First-principles data

N12 run on BaCuSn in C2/m, (010) surface, 4.4 Å film finished: work function Φ = 2.19 eV
WC run on (110)-oriented Ir2PdGa3 surface in P4/mmm, 10.3 Å slab finished: work function Φ = 4.95 eV
r²SCAN+SOC run on Sc3Au2CuZn3 in P-62m, (10-10) surface, 18.2 Å film finished: work function Φ = 3.66 eV
r2SCAN run on (11-20)-oriented HfPo surface in P6_3/mmc, 3.7 Å slab finished: work function Φ = 3.56 eV
r²SCAN+rVV10 run on (110)-oriented SnCoGe surface in F-43m, 18.7 Å slab finished: work function Φ = 4.67 eV
HISS run on 1T-NbTe2 in P-3m1, sheet, 1 layer finished: work function Φ = 4.81 eV
LDA run on YScGa, (100) film, about 8 Å thick (on the ordered crystal's own axes) finished: work function Φ = 4.07 eV
optB88-vdW run on Sr2Cu, slab cut parallel to the (110) plane, thickness of about 8 Å, with substitution of the outermost Cu by Au finished: work function Φ = 2.69 eV